First-principles data

Crystal, Case, Method, Remark, Initial-state ΔBE(Ga 1s) vs. the Ga mean in the defect-free film [eV], Initial-state Ga 1s core-level shift (CLS) from the same atom's binding energy in the pristine structure [eV]
amorphous Ga-Zn-O with Ga:Zn = 5:1, "Ga atom (bonded to 4 O; 3.05 Å from the defect) at an O vacancy with two H 2.7 and 4.2 Å away (charge +2; as one H on metal and a hydroxyl; the missing O was bonded to 3 Ga; the metals nearest to the vacant site are Ga at 2.0 Å, Ga at 2.1 Å, Ga at 2.4 Å, Ga at 2.8 Å and Ga at 3.4 Å)", DFT-r2SCAN, "not checked against measurements; a learned potential made the glass; without the cell's charged background, about 0.2 eV higher per unit of positive charge; with the core hole its sign may differ", 0.31, -0.06